Calculated properties

- the reaction SiF2CH3* → SiFCH3* + F* on Ru(0001): optB88-vdW//rev-vdW-DF2 (remark: not checked against measurements) reaction energy (each species adsorbed separately) 0.73 eV
- Mo(110) clean surface, reaction F* + SiMe3* → SiMe3F (ligand's removal by a reducing agent's fragment; following SiMe3F → SiMe3* + F*; the grafted Si is bonded to three Mo of the surface), 1.12 nm² cell: RPBE//r2SCAN+rVV10 (remark: not checked against measurements) reaction energy (to the separated products) -0.21 eV, reaction energy (to the adsorbed products, before desorption) 0.03 eV, desorption energy of the gaseous product -0.23 eV